Computed values

CH2C(CH)O(ads) → CHC(CH)O(ads) + H(ads) on RuAl(110) with mixed Al/Ru termination
functional: rev-vdW-DF2
d_TS(C-H), breaking bond: 1.63 Å
magnitude of the imaginary frequency at the transition state in the rigid-slab approximation: 846 cm⁻¹
q_ads(TS), net Bader charge: -1.77 e
ZPE correction to E_a,fwd: -0.18 eV

the reaction Ir(MeCp)(cod)* → Ir(cyclo[CCH2CH2CHCHCH2CH2CH])(MeCp)* + H* on Ir(211) precovered with 7.7 O per nm², 1.82 nm² cell, cod: 1,5-cyclooctadiene
functional: rev-vdW-DF2
d_TS(C-H), breaking bond: 1.57 Å
magnitude of the imaginary frequency at the transition state in the rigid-slab approximation: 580 cm⁻¹
q_ads(TS), net Bader charge: 0.25 e
ZPE correction to E_a,fwd: -0.12 eV

dissociation of adsorbed CH3N(C)CH2CHCH2 into adsorbed CH3N(C)CH2CCH2 and H on Ni(111)
functional: rev-vdW-DF2
d_TS(C-H), breaking bond: 1.66 Å
magnitude of the imaginary frequency at the transition state in the rigid-slab approximation: 862 cm⁻¹
q_ads(TS), net Bader charge: -0.60 e
ZPE correction to E_a,fwd: -0.18 eV

elementary step CH3CHCH2* + * → CH3CHCH* + H* on NiAl(100) with Al termination
functional: rev-vdW-DF2
d_TS(C-H), breaking bond: 1.85 Å
magnitude of the imaginary frequency at the transition state in the rigid-slab approximation: 738 cm⁻¹
q_ads(TS), net Bader charge: -1.59 e
ZPE correction to E_a,fwd: -0.18 eV

N(CH3)2* → CH3NCH2* + H* on O-precovered, Al-terminated Al3Ta(110) (8.6 O/nm²), lateral cell area: 1.4 nm²
functional: rev-vdW-DF2
remark: the layer has a lower arrangement that the search missed; the surface itself rearranges; counts from the reactant's rearranged layer; the search may have missed a lower arrangement of the layer
d_TS(C-H), breaking bond: 1.93 Å
magnitude of the imaginary frequency at the transition state in the rigid-slab approximation: 379 cm⁻¹
q_ads(TS), net Bader charge: -0.91 e
ZPE correction to E_a,fwd: -0.17 eV

reaction Co(acac)3* → Co(CH3C(O)CHC(CH2)O)(acac)2* + H* on Si-terminated CoSi2(111) precovered with 16.1 Si per nm², 1.49 nm² cell, acac: acetylacetonate
functional: rev-vdW-DF2
d_TS(C-H), breaking bond: 1.27 Å
magnitude of the imaginary frequency at the transition state in the rigid-slab approximation: 339 cm⁻¹
q_ads(TS), net Bader charge: -2.15 e
ZPE correction to E_a,fwd: -0.16 eV

reaction Pt(CH3)2(CO)2* → Pt(CH2)(CH3)(CO)2* + H* on Si-terminated PtSi(011) (axes b < a < c) precovered with 2.5 H per nm², lateral cell area: 1.58 nm²
functional: rev-vdW-DF2
d_TS(C-H), breaking bond: 1.57 Å
magnitude of the imaginary frequency at the transition state in the rigid-slab approximation: 1248 cm⁻¹
q_ads(TS), net Bader charge: -1.21 e
ZPE correction to E_a,fwd: -0.16 eV

the reaction Rh(cod)(Cp)* → Rh(cyclo[CH2CH2CHCHCH2CHCHCH])(Cp)* + H* on Rh(211) precovered with 1.1 (Cp) per nm², 1.78 nm² cell, cod: 1,5-cyclooctadiene
functional: rev-vdW-DF2
d_TS(C-H), breaking bond: 1.50 Å
magnitude of the imaginary frequency at the transition state in the rigid-slab approximation: 922 cm⁻¹
q_ads(TS), net Bader charge: -0.30 e
ZPE correction to E_a,fwd: -0.18 eV

dissociation of adsorbed cyclo[C(CH)CHCHCHCH] into adsorbed cyclo[C(C)CHCHCHCH] and adsorbed H on the Si-terminated (210) surface of HfSi (cell axes ordered b < c < a)
functional: rev-vdW-DF2
d_TS(C-H), breaking bond: 1.67 Å
magnitude of the imaginary frequency at the transition state in the rigid-slab approximation: 1128 cm⁻¹
q_ads(TS), net Bader charge: -1.84 e
ZPE correction to E_a,fwd: -0.14 eV

the reaction Ru(Me-amd)2(CO)2* → Ru(CH3NC(CH3)NCH2)(Me-amd)(CO)2* + H* on Ru(0001) precovered with 1.9 Me-amd per nm², 1.59 nm² cell, Me-amd: N,N'-dimethylacetamidinate
functional: rev-vdW-DF2
d_TS(C-H), breaking bond: 1.50 Å
magnitude of the imaginary frequency at the transition state in the rigid-slab approximation: 878 cm⁻¹
q_ads(TS), net Bader charge: -1.32 e
ZPE correction to E_a,fwd: -0.14 eV

elementary step N(CH3)3* + * → CH3N(CH2)CH3* + H* on Ni2Al3(10-11) with Al termination
functional: rev-vdW-DF2
d_TS(C-H), breaking bond: 1.51 Å
magnitude of the imaginary frequency at the transition state in the rigid-slab approximation: 1389 cm⁻¹
q_ads(TS), net Bader charge: -0.82 e
ZPE correction to E_a,fwd: -0.21 eV

reaction cod* → cyclo[CH2CH2CHCHCH2CHCHCH]* + H* on Al/Cu-terminated θ-CuAl2(101), cod: 1,5-cyclooctadiene
functional: rev-vdW-DF2
d_TS(C-H), breaking bond: 1.70 Å
magnitude of the imaginary frequency at the transition state in the rigid-slab approximation: 653 cm⁻¹
q_ads(TS), net Bader charge: -0.61 e
ZPE correction to E_a,fwd: -0.21 eV